Compound & Symmetry & Method & Result \\
\hline
Ba3As4 & Fdd2, No. 43 & r²SCAN+rVV10 & B0 37 GPa \\
DyPt2Si2 & P4/nmm, No. 129 & r²SCAN & Dy 5d electron count per atom (filled states) 2.2; occupied Dy 5d band centre relative to EF -3.02 eV; Pt 5d electron count per atom (filled states) 8.9; occupied Pt 5d band centre relative to EF -4.65 eV; Si 3p electron count per atom (filled states) 2.9; occupied Si 3p band centre relative to EF -4.42 eV \\
NaCuGaF6 & P-31c, No. 163 & r²SCAN & magnetic polarization J 0.10 T \\
MnPd3 & P63/mmc, No. 194 & r²SCAN & B0 161 GPa \\
Eu3GaO6 & Cmc21, No. 36 & r²SCAN shifted to the HSE06 gap & direct absorption edge (α = 1 μm⁻¹) 3.27 eV; calculated absorption onset energy minus bandgap 0.06 eV; direct absorption edge (α = 10 μm⁻¹) 3.32 eV; α_dir(589 nm) 0.00 per μm; limiting efficiency of a 0.5-micrometre-thick solar cell based on the direct absorption spectrum 2.4 % \\
La4FeGa3O12 & P-1, No. 2 & r²SCAN+U & energy separation to the next valence band of the same spin 0.19 eV \\
NaU(SO4)2·H2O & P3221, No. 154 & r²SCAN+U & absolute value of eQV_zz/h at the hydrogen nucleus 0.286 MHz; highest ν_NQR(H) 0.223 MHz; Vzz at the S nucleus 0.25 ×10²¹ V/m²; EFG asymmetry parameter η at the S site 0.67; absolute value of eQV_zz/h at the sulfur nucleus 0.414 MHz; highest ν_NQR(S) 0.222 MHz \\
Cs2CdZnSb2 & Ibam, No. 72 & r²SCAN+rVV10 & total DOS at the Fermi energy calculated with SOC 0.08 per eV per atom \\
BeTe & P-3m1, No. 164 & r²SCAN+rVV10 & average QTAIM atomic volume of Be 2.9 Å3; average QTAIM atomic volume of Te 44.2 Å3 \\
Ni4RhCu3 & P2/c & r²SCAN & Rh atomic magnetic moment μ(Rh) 0.50 μB \\
La3AuSiS7 & P63, No. 173 & r²SCAN & splitting of the top two valence bands 0.12 eV \\
Ca3Cu2Ga4 & C2/m, No. 12 & r²SCAN & first-neighbor distance r(Cu–Ga) 2.44 Å; first-neighbor distance r(Ca–Ga) 3.09 Å \\
SrSc4Ni5 & P4/mmm & r²SCAN & Sr 4d contribution to N(EF) in states per eV per Sr atom 0.64; Sc 3d contribution to N(EF) in states per eV per Sc atom 0.52; Ni 3d contribution to N(EF) in states per eV per Ni atom 0.34 \\
La4FeGa & P-1, No. 2 & r²SCAN & Ga 4s electron count per atom (filled states) 1.2; occupied Ga 4s band centre relative to EF -5.76 eV; Ga 4p electron count per atom (filled states) 2.1; occupied Ga 4p band centre relative to EF -1.22 eV \\
C8H15NO6 & P21 & r²SCAN+rVV10 & me* (DOS) 9.5 m₀; NC (300 K) 7.3e+20 cm⁻³; energy difference between the first and second conduction bands 0.00 eV; hole effective mass 5.0 m₀; density-of-states mass md* for holes 11 m₀; effective valence band density of states (300 K) 8.8e+20 cm⁻³ \\
Ca2PtO4 & Pbca, No. 61 & r²SCAN & average QTAIM atomic volume of Ca 11.8 Å3; average QTAIM atomic volume of Pt 12.4 Å3; average QTAIM atomic volume of O 13.2 Å3 \\